crystal  system  theory  remark  eQV_zz/h at the ⁷⁵As nucleus [MHz]
zinc-blende gallium arsenide  Au replacing Ga, charge +1, spin 3/2, about C3v symmetry, nucleus: As with 3 Ga at 2.46 to 2.47 Å and 1 Au at 2.53 Å, 2.53 Å from the atom with the most spin  r2SCAN on HSE06 geometries  the ground state is unsure; rough, as it's sensitive to the k-mesh  78.0